Calculated properties

We ran r2SCAN on Ba4LaO4(101) (I4/m, #87) and found that its work function is 2.36 eV.

We ran r2SCAN on K3Na4Mn12Ga4As12Te4(10-10) (P-3m1, #164) and found that its work function is 3.50 eV.

When Li2UP2(0001) (P-3m1, #164) is calculated with r2SCAN+rVV10, the work function is 2.78 eV.

We ran r2SCAN on the (101) surface of CoNiGe4 (P4/mmm) (no spin) and found that its work function is 4.66 eV.

We ran r2SCAN+rVV10 on KSr2Ir(0001) (R-3m, #166) (a different cut) and found that its work function is 2.24 eV.

When La2Nb12W3O37(001) (C2/m, #12) is calculated with r2SCAN, the work function is 2.95 eV.

When LiCu2Zn2Al7(106) (P4/mmm, #123) is calculated with r2SCAN, the work function is 4.08 eV.

When Mg6GaSi2(01-13) (P-3m1, #164) is calculated with r2SCAN, the work function is 3.87 eV.

We ran r2SCAN on Mn5Si3-type Zr5Si3(10-12) (P63/mcm, #193) and found that its work function is 3.80 eV.

When the (11-22) surface of Hf5Ge3C (P63/mcm) is calculated with r2SCAN, the work function is 3.80 eV.

We ran r2SCAN on Fe3Pd(210) (Fm-3m, #225) and found that its work function is 4.15 eV.

When Ca7YPd8(211) (Pm-3m, #221) is calculated with r2SCAN, the work function is 2.87 eV.

When Tm2BiO2(105) (I4/mmm, #139) is calculated with r2SCAN, the work function is 3.84 eV.

We ran r2SCAN+rVV10 on BaPt3Zn2(130) (Cmmm, #65) and found that its work function is 3.89 eV.

We ran r2SCAN on the (22-43) surface of ScCd2 (P6222) and found that its work function is 3.85 eV.

When the (10-17) surface of SrNi2Ge (R-3m) (no spin) is calculated with r2SCAN, the work function is 2.74 eV.

We ran r2SCAN on PrNi5P2(121) (Immm, #71) (nonmagnetic calculation) and found that its work function is 4.06 eV.

When dimolybdenum boride(100) (Fddd, #70) is calculated with r2SCAN, the work function is 4.50 eV.

We ran r2SCAN on the (12-35) surface of V2Mo3 (R-3m) and found that its work function is 4.02 eV.

When the (01-14) surface of W2Re6B (P-3m1) is calculated with r2SCAN, the work function is 5.04 eV.

When CoAsTe(100) (P21/c, #14) (nonmagnetic calculation) is calculated with r2SCAN+rVV10, the work function is 4.75 eV.

We ran PBEsol on TiVTc4(203) (P4/mmm, #123) and found that its work function is 4.16 eV.

When Sc2Al5Si(112) (P4/mmm, #123) is calculated with r2SCAN+rVV10, the work function is 4.36 eV.

When LiCdIn2(111) (P4/mmm, #123) is calculated with r2SCAN, the work function is 3.94 eV.

We ran LDA on RbAuZn(01-12) (P-3m1, #164) and found that its work function is 3.26 eV.

When the (111) surface of FeCo2Si6 (Cmcm) (no spin) is calculated with r2SCAN, the work function is 4.98 eV.

When the (103) surface of BaAu2Ge2 (I4/mmm) is calculated with r2SCAN, the work function is 3.69 eV.

We ran r2SCAN on Nb3C(210) (Pmmn, #59) and found that its work function is 3.94 eV.

We ran r2SCAN+rVV10 on Y2BC(40-3) (C2/m, #12) and found that its work function is 3.19 eV.

We ran r2SCAN on Zr3Os4Al(10-17) (R-3m, #166) and found that its work function is 3.77 eV.

We ran r2SCAN on Sc2ZrTe2(001) (I4/mmm, #139) and found that its work function is 4.37 eV.

We ran r2SCAN on the (103) surface of Fe3Ni (P4/mmm) and found that its work function is 4.42 eV.